Formula; Space group; System; Theory; Result
VSn2PtS8; -; atomically thin sheet, biaxial strain ε_∥ = +0.8%; HSE06; total magnetic moment per atom 0.08 μB/atom
PdRuFe4; Cmme, orthorhombic; -; PBE; "cell parameter a 2.911 Å; lattice parameter b 4.293 Å; lattice constant c 24.93 Å; calculated density 9.185 g/cc; ⟨d_NN⟩ 2.476 Å; minimum first-shell distance around Pd 2.594 Å"
Mo6SbTe8; R-3, rhombohedral; -; PET-OMAD-S (machine-learned potential); "G_VRH 19.57 GPa; E_Hill 52.41 GPa; C11 69.55 GPa; C12 38.26 GPa; C13 34.34 GPa; C33 163.3 GPa"
titanium monosilicide; Cmmm, orthorhombic; -; PBE; mean atomic volume 14.7 Å^3/atom
boron nitride; -; atomically thin sheet, biaxial strain ε_∥ = +0.8%; PET-OMat-S+D3(BJ) (machine-learned potential); lowest zone-center optical phonon frequency (negative if imaginary) 790.4 cm⁻¹
ordered ReS0.5Se0.75Te0.75; P3m1, trigonal; -; rVV10; formation energy from the elements 0.03 eV/atom
SrGa2P2; P63/mmc, hexagonal; -; r2SCAN; "C33 138.4 GPa; C44 51.74 GPa; Hill-averaged Poisson ratio 0.190; aggregate compressional wave velocity V_P 5.710 km/s; shear sound speed (polycrystalline) 3.532 km/s; elastic Debye temperature θ_D 411.4 K"
ordered Hf0.5Zr0.5N; P-6m2, hexagonal; -2% biaxial strain parallel to (0001); PET-OMAD-S (machine-learned potential); mean atomic volume 11.2 Å^3/atom